Relaxed structures from a DFT study of these cases:
- atomic B on the Si/Ti-terminated C54-TiSi2(131) surface; axes a < b < c, 1.4 B atoms/nm²
- subsurface interstitial B under the Si/Ti-terminated C54-TiSi2(131) surface; axes a < b < c, 1.4 B atoms/nm²
- inward diffusion of B at the Si/Ti-terminated C54-TiSi2(131) surface; axes a < b < c, 1.4 B atoms/nm²
- outward diffusion of B at the Si/Ti-terminated C54-TiSi2(131) surface; axes a < b < c, 1.4 B atoms/nm²
- the transition state for diffusion of B into the Si/Ti-terminated C54-TiSi2(131) surface; axes a < b < c, 1.4 B atoms/nm²

They can include metastable forms, forms that only their symmetry keeps from distorting, and reference structures, such as a clean host or a free molecule. Many lattices were held, and may come from another functional. Learned potentials proposed many of the starting structures, and made any amorphous part.

A slab (1 B, 40 Si and 20 Ti atoms), relaxed in rev-vdW-DF2 with the first 18 atoms held:
61
Lattice="8.3057 0 0 -4.139 8.8658 0 0 0 23.3" pbc="T T F"
Si -1.577 3.965 5.5
Si 1.216 3.954 5.54
Ti 3.972 3.96 5.52
Ti -2.25 8.393 5.52
Si 0.507 8.398 5.5
Si 3.299 8.387 5.54
Si 0.493 1.588 6.075
Si 3.285 1.577 6.115
Ti 6.042 1.582 6.095
Ti -0.18 6.015 6.095
Si 2.576 6.021 6.075
Si 5.368 6.01 6.115
Ti -0.194 3.316 7.821
Si 2.562 3.321 7.801
Si 5.355 3.31 7.841
Si -0.868 7.743 7.841
Ti 1.889 7.749 7.821
Si 4.646 7.754 7.801
Si 4.608 0.957 8.318
Si -1.616 5.389 8.324
Ti 1.864 0.94 8.372
Si 7.42 0.932 8.38
Si 1.199 5.365 8.379
Ti 3.947 5.373 8.363
Si 1.186 2.659 10.136
Ti 3.96 2.672 10.11
Si 6.712 2.661 10.104
Ti -2.269 7.11 10.113
Si 0.484 7.094 10.094
Si 3.265 7.096 10.133
Si 0.446 0.312 10.651
Si 3.261 0.295 10.673
Ti 6 0.29 10.692
Ti -0.205 4.722 10.702
Si 2.549 4.728 10.657
Si 5.346 4.729 10.692
Si 2.57 2.013 12.401
Ti 1.881 6.445 12.416
Si 4.627 6.463 12.38
Ti -0.202 2.013 12.48
Si 5.337 1.991 12.465
Si -0.884 6.453 12.458
Ti 3.926 4.081 12.936
Ti -2.326 8.523 12.908
Si 1.234 4.047 13.048
Si -1.646 4.087 12.974
Si 0.455 8.494 12.956
Si 3.285 8.482 13.05
Si 0.393 5.859 14.617
Ti 3.882 1.248 14.75
Si 6.567 1.435 14.727
Si 1.27 1.461 14.715
Si 3.343 5.783 14.689
Ti -2.232 5.944 14.696
Ti -0.268 3.446 15.245
Si 5.245 3.541 15.237
Ti 1.882 7.872 15.218
B -2.067 8.486 15.222
Si 2.577 3.483 15.279
Si 4.374 7.883 15.351
Si -0.449 7.705 15.977

A slab (1 B, 40 Si and 20 Ti atoms), relaxed in rev-vdW-DF2 with the first 18 atoms held:
61
Lattice="8.3057 0 0 -4.139 8.8658 0 0 0 23.3" pbc="T T F"
Si -1.577 3.965 5.5
Si 1.216 3.954 5.54
Ti 3.972 3.96 5.52
Ti -2.25 8.393 5.52
Si 0.507 8.398 5.5
Si 3.299 8.387 5.54
Si 0.493 1.588 6.075
Si 3.285 1.577 6.115
Ti 6.042 1.582 6.095
Ti -0.18 6.015 6.095
Si 2.576 6.021 6.075
Si 5.368 6.01 6.115
Ti -0.194 3.316 7.821
Si 2.562 3.321 7.801
Si 5.355 3.31 7.841
Si -0.868 7.743 7.841
Ti 1.889 7.749 7.821
Si 4.646 7.754 7.801
Si 4.609 0.958 8.323
Si -1.616 5.39 8.32
Ti 1.867 0.94 8.366
Si 7.421 0.93 8.379
Si 1.2 5.364 8.381
Ti 3.947 5.374 8.366
Si 1.193 2.661 10.128
Ti 3.947 2.673 10.104
Si 6.703 2.663 10.091
Ti -2.278 7.108 10.097
Si 0.492 7.099 10.097
Si 3.265 7.105 10.133
Si 0.465 0.308 10.664
Si 3.262 0.293 10.683
Ti 6.006 0.3 10.69
Ti -0.216 4.726 10.676
Si 5.34 4.727 10.679
Si 2.561 4.751 10.651
Si 4.626 6.475 12.34
Ti -0.229 2.015 12.436
Si 2.576 2.017 12.39
Si -0.882 6.436 12.426
Si 5.341 2.013 12.467
Ti 1.883 6.44 12.481
Si 1.183 4.002 12.847
Si -1.655 4.08 12.914
Si 0.45 8.509 12.943
Ti 3.886 4.107 13.039
Ti -2.282 8.513 12.973
Si 3.3 8.483 13.032
Ti -2.304 5.861 14.618
Si 1.254 1.439 14.652
Ti 3.973 1.398 14.668
B 1.828 4.918 14.659
Si 3.532 6.028 14.716
Si 6.631 1.44 14.772
Si 0.146 6.042 14.755
Ti -0.184 3.521 15.155
Si 5.365 3.531 15.223
Ti 1.834 7.864 15.193
Si -3.649 8.046 15.356
Si -1.052 8.04 15.398
Si 2.515 3.226 15.614

A slab (1 B, 40 Si and 20 Ti atoms), relaxed in rev-vdW-DF2 with the first 18 atoms held:
61
Lattice="8.3057 0 0 -4.139 8.8658 0 0 0 23.3" pbc="T T F"
Si -1.577 3.965 5.5
Si 1.216 3.954 5.54
Ti 3.972 3.96 5.52
Ti -2.25 8.393 5.52
Si 0.507 8.398 5.5
Si 3.299 8.387 5.54
Si 0.493 1.588 6.075
Si 3.285 1.577 6.115
Ti 6.042 1.582 6.095
Ti -0.18 6.015 6.095
Si 2.576 6.021 6.075
Si 5.368 6.01 6.115
Ti -0.194 3.316 7.821
Si 2.562 3.321 7.801
Si 5.355 3.31 7.841
Si -0.868 7.743 7.841
Ti 1.889 7.749 7.821
Si 4.646 7.754 7.801
Si 4.608 0.954 8.333
Si -1.608 5.391 8.306
Ti 1.867 0.94 8.373
Si 7.424 0.926 8.368
Si 1.202 5.363 8.385
Ti 3.946 5.375 8.366
Si 6.739 2.634 10.1
Si 1.199 2.671 10.141
Ti 3.938 2.663 10.116
Ti -2.271 7.113 10.091
Si 0.481 7.097 10.096
Si 3.264 7.111 10.132
Si 5.383 4.665 10.593
Si 0.464 0.322 10.672
Si 3.255 0.293 10.721
Ti 6 0.292 10.707
Ti -0.211 4.72 10.692
Si 2.549 4.745 10.681
Si 4.77 6.383 12.138
Si 2.537 2.043 12.42
Si 5.306 2.047 12.477
Ti -0.209 2.056 12.455
Si -0.851 6.437 12.464
Ti 1.888 6.469 12.469
Si -1.649 4.102 12.951
Ti 3.897 4.166 13.024
Ti -2.333 8.499 13.021
Si 0.428 8.511 12.983
Si 3.172 8.631 12.991
Si 1.194 4.086 13.077
B 3.867 6.881 13.837
Ti -2.346 5.859 14.622
Ti 3.922 1.399 14.704
Si 6.571 1.403 14.687
Si 1.17 1.373 14.751
Si 0.366 5.82 14.776
Ti -0.323 3.436 15.246
Ti 1.912 7.792 15.185
Si 2.436 3.45 15.254
Si 5.174 3.577 15.315
Si -0.896 7.909 15.263
Si 3.421 5.661 15.464
Si -3.673 7.934 15.516

A slab (1 B, 40 Si and 20 Ti atoms), relaxed in rev-vdW-DF2 with the first 18 atoms held:
61
Lattice="8.3057 0 0 -4.139 8.8658 0 0 0 23.3" pbc="T T F"
Si -1.577 3.965 5.5
Si 1.216 3.954 5.54
Ti 3.972 3.96 5.52
Ti -2.25 8.393 5.52
Si 0.507 8.398 5.5
Si 3.299 8.387 5.54
Si 0.493 1.588 6.075
Si 3.285 1.577 6.115
Ti 6.042 1.582 6.095
Ti -0.18 6.015 6.095
Si 2.576 6.021 6.075
Si 5.368 6.01 6.115
Ti -0.194 3.316 7.821
Si 2.562 3.321 7.801
Si 5.355 3.31 7.841
Si -0.868 7.743 7.841
Ti 1.889 7.749 7.821
Si 4.646 7.754 7.801
Si 4.61 0.956 8.322
Si -1.617 5.391 8.319
Ti 1.864 0.941 8.36
Si 7.422 0.931 8.378
Si 1.202 5.364 8.381
Ti 3.949 5.373 8.37
Si 1.188 2.67 10.126
Ti 3.946 2.674 10.106
Si 6.707 2.668 10.087
Ti -2.272 7.103 10.11
Si 0.488 7.103 10.083
Si 3.265 7.098 10.135
Si 0.465 0.308 10.646
Si 3.266 0.289 10.674
Ti 6.014 0.299 10.695
Ti -0.209 4.73 10.685
Si 2.555 4.737 10.689
Si 5.335 4.725 10.685
Si 2.534 2.035 12.348
Ti -0.211 2.027 12.421
Si 5.34 2.027 12.446
Si 4.628 6.448 12.371
Si -0.868 6.45 12.446
Ti 1.859 6.48 12.435
Si -1.615 4.095 12.921
Ti -2.301 8.505 12.931
Si 0.443 8.547 12.97
Si 3.281 8.494 13.01
Si 1.252 4.092 13.091
Ti 3.935 4.076 13.077
Si 1.224 1.329 14.671
Ti 3.91 1.487 14.655
B 2.231 3.103 14.726
Ti -2.308 5.844 14.663
Si 0.358 5.895 14.699
Si 3.314 6.023 14.661
Si 6.728 1.352 14.774
Ti -0.115 3.431 15.151
Si 5.642 3.4 15.243
Si -0.977 7.991 15.24
Si -3.656 7.936 15.336
Ti 1.78 7.911 15.264
Si 3.488 4.017 15.981

A slab (1 B, 40 Si and 20 Ti atoms), relaxed in rev-vdW-DF2 with the first 18 atoms held:
61
Lattice="8.3057 0 0 -4.139 8.8658 0 0 0 23.3" pbc="T T F"
Si -1.577 3.965 5.5
Si 1.216 3.954 5.54
Ti 3.972 3.96 5.52
Ti -2.25 8.393 5.52
Si 0.507 8.398 5.5
Si 3.299 8.387 5.54
Si 0.493 1.588 6.075
Si 3.285 1.577 6.115
Ti 6.042 1.582 6.095
Ti -0.18 6.015 6.095
Si 2.576 6.021 6.075
Si 5.368 6.01 6.115
Ti -0.194 3.316 7.821
Si 2.562 3.321 7.801
Si 5.355 3.31 7.841
Si -0.868 7.743 7.841
Ti 1.889 7.749 7.821
Si 4.646 7.754 7.801
Si 4.61 0.955 8.324
Si -1.623 5.397 8.336
Ti 1.874 0.944 8.362
Si 7.421 0.926 8.374
Si 1.184 5.366 8.368
Ti 3.956 5.36 8.359
Si 3.128 6.987 10.025
Si 6.715 2.649 10.106
Ti 3.957 2.657 10.118
Si 1.226 2.775 10.085
Si 0.453 7.096 10.099
Ti -2.311 7.12 10.151
Si 0.589 0.518 10.512
Si 3.283 0.292 10.706
Ti 6.042 0.267 10.723
Ti -0.228 4.732 10.692
Si 2.58 4.72 10.727
Si 5.339 4.707 10.667
B 3.877 7.982 11.66
Si 2.528 2.015 12.39
Ti 1.92 6.497 12.449
Ti -0.215 1.982 12.475
Si 5.346 1.98 12.491
Si 4.76 6.298 12.45
Si -0.858 6.437 12.474
Ti -2.353 8.512 12.945
Si -1.629 4.042 12.963
Ti 3.909 4.056 12.985
Si 0.43 8.507 12.982
Si 1.194 4.061 13.054
Si 3.243 8.557 13.483
Ti 3.889 1.4 14.662
Ti -2.275 5.792 14.678
Si 0.35 5.858 14.681
Si 1.223 1.369 14.789
Si 6.474 1.486 14.846
Si 3.33 5.823 14.781
Ti -0.279 3.441 15.238
Si 2.48 3.496 15.263
Ti 1.756 7.85 15.327
Si -1.002 7.948 15.258
Si 5.149 3.539 15.351
Si -3.663 7.855 15.416

A slab (1 B, 40 Si and 20 Ti atoms), relaxed in rev-vdW-DF2 with the first 18 atoms held:
61
Lattice="8.3057 0 0 -4.139 8.8658 0 0 0 23.3" pbc="T T F"
Si -1.577 3.965 5.5
Si 1.216 3.954 5.54
Ti 3.972 3.96 5.52
Ti -2.25 8.393 5.52
Si 0.507 8.398 5.5
Si 3.299 8.387 5.54
Si 0.493 1.588 6.075
Si 3.285 1.577 6.115
Ti 6.042 1.582 6.095
Ti -0.18 6.015 6.095
Si 2.576 6.021 6.075
Si 5.368 6.01 6.115
Ti -0.194 3.316 7.821
Si 2.562 3.321 7.801
Si 5.355 3.31 7.841
Si -0.868 7.743 7.841
Ti 1.889 7.749 7.821
Si 4.646 7.754 7.801
Si 4.61 0.96 8.306
Si -1.618 5.389 8.33
Si 1.21 5.354 8.317
Ti 1.871 0.943 8.444
Si 7.42 0.937 8.385
Ti 3.951 5.363 8.364
Si 1.154 2.877 10.013
Ti 3.902 2.649 10.13
Si 6.687 2.685 10.097
Si 0.561 7.019 10.056
Si 3.211 7.01 10.124
Ti -2.268 7.106 10.115
Si 0.228 0.169 10.617
Si 3.515 0.14 10.671
Ti 6.017 0.297 10.692
Si 5.323 4.733 10.704
Ti -0.247 4.756 10.713
Si 2.56 4.736 10.754
B 1.884 1.256 10.961
Ti -0.155 2.036 12.428
Si 4.637 6.523 12.411
Si 5.366 2.039 12.478
Si -0.883 6.471 12.486
Ti 1.88 6.497 12.481
Si 2.551 2.181 12.66
Ti -2.294 8.604 12.897
Si -1.615 4.085 12.965
Ti 3.957 4.16 13.008
Si 0.447 8.544 12.966
Si 1.164 4.133 13.09
Si 3.292 8.525 13.076
Ti 3.971 1.411 14.681
Si 6.613 1.456 14.702
Ti -2.279 5.844 14.662
Si 0.345 5.899 14.732
Si 1.259 1.388 14.819
Si 3.311 5.859 14.779
Si -3.673 7.944 15.249
Ti 1.81 7.899 15.241
Ti -0.264 3.464 15.261
Si 2.532 3.501 15.31
Si 5.279 3.532 15.295
Si -1.037 8.005 15.278

A slab (1 B, 40 Si and 20 Ti atoms), relaxed in rev-vdW-DF2 with the first 18 atoms held:
61
Lattice="8.3057 0 0 -4.139 8.8658 0 0 0 23.3" pbc="T T F"
Si -1.577 3.965 5.5
Si 1.216 3.954 5.54
Ti 3.972 3.96 5.52
Ti -2.25 8.393 5.52
Si 0.507 8.398 5.5
Si 3.299 8.387 5.54
Si 0.493 1.588 6.075
Si 3.285 1.577 6.115
Ti 6.042 1.582 6.095
Ti -0.18 6.015 6.095
Si 2.576 6.021 6.075
Si 5.368 6.01 6.115
Ti -0.194 3.316 7.821
Si 2.562 3.321 7.801
Si 5.355 3.31 7.841
Si -0.868 7.743 7.841
Ti 1.889 7.749 7.821
Si 4.646 7.754 7.801
Si 7.467 0.873 8.27
Si 4.602 0.958 8.336
Si -1.619 5.402 8.331
Ti 1.873 0.939 8.385
Si 1.194 5.365 8.395
Ti 3.939 5.378 8.382
Si 6.836 2.561 9.838
Si 1.203 2.663 10.147
Ti -2.275 7.149 10.111
Si 0.468 7.104 10.117
Si 3.235 7.127 10.142
Ti 3.982 2.692 10.157
Si 0.448 0.322 10.696
Si 3.244 0.325 10.731
Ti 5.985 0.325 10.73
Ti -0.27 4.699 10.72
Si 2.5 4.749 10.68
Si 5.18 4.912 10.668
B 5.984 3.222 11.521
Si 2.502 2.049 12.434
Ti -0.272 2.059 12.435
Si -0.953 6.456 12.439
Si 4.589 6.507 12.45
Ti 1.854 6.464 12.468
Si 5.227 1.791 12.698
Ti 3.951 4.088 12.946
Ti -2.332 8.545 13.011
Si 1.206 4.076 13.084
Si -1.517 4.182 13.131
Si 0.361 8.408 13.054
Si 3.256 8.519 13.099
Ti 3.9 1.383 14.734
Si 3.314 5.818 14.748
Ti -2.325 5.856 14.705
Si 0.345 5.874 14.739
Si 1.198 1.41 14.764
Si 6.575 1.447 14.79
Ti -0.264 3.448 15.283
Si 2.511 3.505 15.278
Si 5.208 3.535 15.319
Ti 1.808 7.863 15.273
Si 4.555 7.931 15.301
Si -1.008 7.947 15.355

A slab (1 B, 40 Si and 20 Ti atoms), relaxed in rev-vdW-DF2 with the first 18 atoms held:
61
Lattice="8.3057 0 0 -4.139 8.8658 0 0 0 23.3" pbc="T T F"
Si -1.577 3.965 5.5
Si 1.216 3.954 5.54
Ti 3.972 3.96 5.52
Ti -2.25 8.393 5.52
Si 0.507 8.398 5.5
Si 3.299 8.387 5.54
Si 0.493 1.588 6.075
Si 3.285 1.577 6.115
Ti 6.042 1.582 6.095
Ti -0.18 6.015 6.095
Si 2.576 6.021 6.075
Si 5.368 6.01 6.115
Ti -0.194 3.316 7.821
Si 2.562 3.321 7.801
Si 5.355 3.31 7.841
Si -0.868 7.743 7.841
Ti 1.889 7.749 7.821
Si 4.646 7.754 7.801
Si 4.609 0.956 8.324
Si -1.621 5.393 8.312
Ti 1.864 0.939 8.367
Si 7.426 0.927 8.375
Si 1.202 5.364 8.37
Ti 3.945 5.376 8.364
Si 1.193 2.663 10.134
Ti 3.95 2.674 10.116
Si 6.709 2.66 10.067
Ti -2.272 7.103 10.11
Si 0.488 7.11 10.082
Si 3.267 7.095 10.136
Si 0.461 0.303 10.664
Si 3.255 0.295 10.685
Ti 6.021 0.291 10.707
Ti -0.219 4.732 10.659
Si 2.548 4.742 10.669
Si 5.329 4.729 10.669
Si 2.536 2.03 12.382
Si 5.284 1.991 12.41
Si 4.626 6.45 12.384
Si -0.87 6.485 12.43
Ti -0.19 1.996 12.454
Ti 1.86 6.454 12.464
Si -1.57 4.151 12.794
Ti -2.312 8.521 12.947
Si 1.195 4.062 13.008
Ti 3.935 4.074 13.009
Si 0.452 8.526 12.986
Si 3.276 8.482 13.075
B 5.722 3.112 14.283
Ti -2.319 5.715 14.632
Ti 3.963 1.448 14.67
Si 0.305 5.839 14.695
Si 3.315 5.862 14.749
Si 1.214 1.322 14.762
Si 6.655 1.302 14.821
Ti -0.338 3.401 15.122
Si 2.286 3.455 15.22
Ti 1.774 7.829 15.251
Si -3.637 7.87 15.302
Si -1.005 7.935 15.253
Si 4.558 3.892 15.808

A slab (1 B, 40 Si and 20 Ti atoms), relaxed in rev-vdW-DF2 with the first 18 atoms held:
61
Lattice="8.3057 0 0 -4.139 8.8658 0 0 0 23.3" pbc="T T F"
Si -1.577 3.965 5.5
Si 1.216 3.954 5.54
Ti 3.972 3.96 5.52
Ti -2.25 8.393 5.52
Si 0.507 8.398 5.5
Si 3.299 8.387 5.54
Si 0.493 1.588 6.075
Si 3.285 1.577 6.115
Ti 6.042 1.582 6.095
Ti -0.18 6.015 6.095
Si 2.576 6.021 6.075
Si 5.368 6.01 6.115
Ti -0.194 3.316 7.821
Si 2.562 3.321 7.801
Si 5.355 3.31 7.841
Si -0.868 7.743 7.841
Ti 1.889 7.749 7.821
Si 4.646 7.754 7.801
Si 4.607 0.956 8.317
Si -1.613 5.388 8.329
Ti 1.864 0.941 8.363
Si 7.424 0.932 8.385
Si 1.202 5.362 8.388
Ti 3.946 5.373 8.365
Si 1.186 2.657 10.138
Ti 3.96 2.668 10.108
Si 6.709 2.665 10.105
Ti -2.273 7.106 10.11
Si 0.484 7.095 10.095
Si 3.262 7.088 10.14
Si 0.442 0.298 10.672
Si 3.254 0.297 10.678
Ti 6.001 0.291 10.655
Ti -0.209 4.723 10.677
Si 2.545 4.726 10.673
Si 5.337 4.728 10.692
Si 2.568 2.027 12.397
Ti 1.874 6.454 12.444
Si 4.622 6.456 12.393
Ti -0.193 2.024 12.459
Si 5.392 1.986 12.502
Si -0.857 6.43 12.467
Si -1.651 4.091 12.908
Ti -2.291 8.512 12.923
Si 0.449 8.502 12.908
Si 1.211 4.069 13.049
Ti 3.943 4.085 12.983
Si 3.279 8.528 13.091
B 6.682 1.309 14.195
Si 1.28 1.36 14.742
Ti 4.042 1.375 14.678
Ti -2.275 5.797 14.672
Si 0.379 5.83 14.723
Si 3.303 5.866 14.737
Ti -0.408 3.284 15.136
Si -0.984 7.948 15.224
Ti 1.813 8.02 15.19
Si 2.541 3.495 15.251
Si -3.635 7.925 15.283
Si 5.08 3.61 15.505
Si 6.289 1.577 16.161

A slab (1 B, 40 Si and 20 Ti atoms), relaxed in rev-vdW-DF2 with the first 18 atoms held:
61
Lattice="8.3057 0 0 -4.139 8.8658 0 0 0 23.3" pbc="T T F"
Si -1.577 3.965 5.5
Si 1.216 3.954 5.54
Ti 3.972 3.96 5.52
Ti -2.25 8.393 5.52
Si 0.507 8.398 5.5
Si 3.299 8.387 5.54
Si 0.493 1.588 6.075
Si 3.285 1.577 6.115
Ti 6.042 1.582 6.095
Ti -0.18 6.015 6.095
Si 2.576 6.021 6.075
Si 5.368 6.01 6.115
Ti -0.194 3.316 7.821
Si 2.562 3.321 7.801
Si 5.355 3.31 7.841
Si -0.868 7.743 7.841
Ti 1.889 7.749 7.821
Si 4.646 7.754 7.801
Si 4.609 0.955 8.331
Si -1.617 5.389 8.319
Ti 1.866 0.939 8.372
Si 7.423 0.928 8.392
Si 1.201 5.365 8.374
Ti 3.948 5.376 8.354
Si 1.175 2.651 10.135
Ti 3.955 2.662 10.12
Si 6.704 2.666 10.097
Ti -2.27 7.11 10.101
Si 0.483 7.105 10.081
Si 3.282 7.102 10.124
Si 2.548 4.729 10.622
Si 0.472 0.298 10.712
Si 3.253 0.289 10.698
Ti 6.011 0.29 10.714
Ti -0.214 4.73 10.668
Si 5.337 4.734 10.684
Ti -0.246 2.04 12.431
Si 2.561 1.997 12.397
Si -0.925 6.473 12.402
Ti 1.903 6.472 12.365
Si 4.619 6.5 12.373
Si 5.345 2.006 12.488
Si 1.231 4.017 12.935
Si -1.647 4.102 12.949
Ti 3.918 4.091 12.914
Si 0.456 8.489 13
Ti -2.297 8.542 13.125
Si 3.283 8.516 13.13
Si 0.657 5.797 14.391
Ti 3.906 1.374 14.688
Si 1.136 1.56 14.734
Ti -2.276 5.844 14.698
Si 3.34 5.816 14.71
Si 6.596 1.468 14.784
Si 5.207 3.521 15.244
Si 2.591 3.525 15.273
Ti -0.334 3.677 15.287
Ti 1.789 7.848 15.292
Si 4.485 7.949 15.309
Si -0.92 7.937 15.493
B -0.429 6.072 15.945

A slab (1 B, 40 Si and 20 Ti atoms), relaxed in rev-vdW-DF2 with the first 18 atoms held:
61
Lattice="8.3057 0 0 -4.139 8.8658 0 0 0 23.3" pbc="T T F"
Si -1.577 3.965 5.5
Si 1.216 3.954 5.54
Ti 3.972 3.96 5.52
Ti -2.25 8.393 5.52
Si 0.507 8.398 5.5
Si 3.299 8.387 5.54
Si 0.493 1.588 6.075
Si 3.285 1.577 6.115
Ti 6.042 1.582 6.095
Ti -0.18 6.015 6.095
Si 2.576 6.021 6.075
Si 5.368 6.01 6.115
Ti -0.194 3.316 7.821
Si 2.562 3.321 7.801
Si 5.355 3.31 7.841
Si -0.868 7.743 7.841
Ti 1.889 7.749 7.821
Si 4.646 7.754 7.801
Si 4.609 0.954 8.325
Si -1.62 5.384 8.332
Ti 1.865 0.938 8.379
Si 7.43 0.925 8.372
Si 1.201 5.363 8.375
Ti 3.951 5.372 8.374
Si 6.704 2.648 10.059
Si 1.184 2.671 10.136
Ti 3.942 2.684 10.104
Ti -2.277 7.118 10.105
Si 0.48 7.09 10.1
Si 3.271 7.096 10.128
Si 0.457 0.327 10.691
Si 3.254 0.3 10.695
Ti 6.027 0.273 10.682
Ti -0.233 4.709 10.704
Si 2.548 4.747 10.672
Si 5.387 4.7 10.745
Si 5.191 1.923 12.305
Si 2.504 2.059 12.394
Si 4.618 6.509 12.354
Ti -0.258 2.094 12.476
B -1.668 4.438 12.535
Si -0.85 6.404 12.476
Ti 1.888 6.464 12.465
Ti -2.269 8.514 12.946
Si 1.164 4.095 13.047
Ti 3.951 4.111 12.967
Si 0.474 8.51 12.988
Si 3.284 8.535 13.057
Si 6.112 3.227 14.074
Ti -2.253 5.779 14.554
Ti 4.061 1.453 14.676
Si 0.358 5.854 14.686
Si 3.391 5.898 14.734
Si 1.353 1.321 14.761
Si 6.924 1.223 15.027
Si 2.428 3.499 15.175
Si -0.949 7.975 15.249
Ti 1.809 7.831 15.253
Si -3.583 7.891 15.311
Ti -0.075 3.402 15.365
Si 4.643 3.979 15.827

A slab (1 B, 40 Si and 20 Ti atoms), relaxed in rev-vdW-DF2 with the first 18 atoms held:
61
Lattice="8.3057 0 0 -4.139 8.8658 0 0 0 23.3" pbc="T T F"
Si -1.577 3.965 5.5
Si 1.216 3.954 5.54
Ti 3.972 3.96 5.52
Ti -2.25 8.393 5.52
Si 0.507 8.398 5.5
Si 3.299 8.387 5.54
Si 0.493 1.588 6.075
Si 3.285 1.577 6.115
Ti 6.042 1.582 6.095
Ti -0.18 6.015 6.095
Si 2.576 6.021 6.075
Si 5.368 6.01 6.115
Ti -0.194 3.316 7.821
Si 2.562 3.321 7.801
Si 5.355 3.31 7.841
Si -0.868 7.743 7.841
Ti 1.889 7.749 7.821
Si 4.646 7.754 7.801
Si 4.612 0.96 8.309
Si -1.609 5.387 8.325
Ti 1.863 0.943 8.367
Si 7.426 0.929 8.382
Si 1.199 5.357 8.375
Ti 3.945 5.374 8.367
Si 1.185 2.677 10.142
Ti 3.954 2.675 10.098
Si 6.716 2.669 10.088
Ti -2.28 7.108 10.093
Si 0.512 7.097 10.073
Si 3.268 7.092 10.14
Si 3.27 0.289 10.631
Si 0.459 0.304 10.667
Ti 6.018 0.286 10.682
Ti -0.208 4.742 10.75
Si 2.543 4.74 10.671
Si 5.338 4.742 10.685
Si 2.593 1.99 12.32
Si -0.919 6.677 12.284
Si 5.269 1.916 12.441
Ti -0.2 2.007 12.434
Si 4.605 6.498 12.381
Ti 1.843 6.432 12.492
Si -1.819 3.934 12.872
Ti 3.941 4.101 12.951
Ti -2.32 8.567 13.002
Si 1.417 3.92 13.134
Si 0.469 8.494 13.063
Si 3.284 8.503 13.084
B -0.209 5.117 13.313
Ti -2.199 5.826 14.559
Ti 3.928 1.435 14.685
Si 1.213 1.455 14.744
Si 6.578 1.471 14.68
Si 3.386 5.834 14.798
Ti -0.295 3.513 15.122
Si 0.359 5.952 15.19
Si 5.246 3.567 15.269
Si -3.651 7.909 15.284
Ti 1.884 7.916 15.277
Si -0.986 7.988 15.34
Si 2.543 3.557 15.35

A slab (1 B, 40 Si and 20 Ti atoms), relaxed in rev-vdW-DF2 with the first 18 atoms held:
61
Lattice="8.3057 0 0 -4.139 8.8658 0 0 0 23.3" pbc="T T F"
Si -1.577 3.965 5.5
Si 1.216 3.954 5.54
Ti 3.972 3.96 5.52
Ti -2.25 8.393 5.52
Si 0.507 8.398 5.5
Si 3.299 8.387 5.54
Si 0.493 1.588 6.075
Si 3.285 1.577 6.115
Ti 6.042 1.582 6.095
Ti -0.18 6.015 6.095
Si 2.576 6.021 6.075
Si 5.368 6.01 6.115
Ti -0.194 3.316 7.821
Si 2.562 3.321 7.801
Si 5.355 3.31 7.841
Si -0.868 7.743 7.841
Ti 1.889 7.749 7.821
Si 4.646 7.754 7.801
Si 4.611 0.954 8.318
Si -1.604 5.398 8.305
Ti 1.865 0.943 8.376
Si 7.431 0.924 8.372
Si 1.196 5.359 8.384
Ti 3.942 5.378 8.372
Ti 3.934 2.649 10.098
Si 6.746 2.636 10.099
Si 1.182 2.676 10.139
Si 0.49 7.105 10.08
Si 3.271 7.093 10.132
Ti -2.264 7.075 10.161
Si 5.335 4.628 10.472
Si 0.468 0.303 10.663
Si 3.262 0.281 10.69
Ti 6.018 0.289 10.684
Ti -0.252 4.749 10.728
Si 2.535 4.738 10.67
B -2.283 5.558 12.135
Ti -0.163 2.028 12.443
Si 5.322 2.03 12.406
Si 2.567 2.076 12.39
Ti 1.881 6.484 12.456
Si 4.381 6.668 12.456
Si -0.628 6.594 12.559
Ti 3.986 4.152 12.946
Ti -2.284 8.57 12.958
Si 0.52 8.62 12.969
Si -1.616 3.878 13.099
Si 1.235 4.077 13.078
Si 3.201 8.621 13.134
Ti -2.286 5.832 14.545
Si 1.248 1.405 14.748
Ti 3.939 1.42 14.68
Si 0.354 5.881 14.744
Si 6.567 1.478 14.844
Si 3.33 5.837 14.796
Si -3.664 7.903 15.248
Ti -0.231 3.458 15.257
Si 2.546 3.513 15.267
Si 5.219 3.568 15.326
Ti 1.81 7.899 15.263
Si -0.991 7.955 15.281
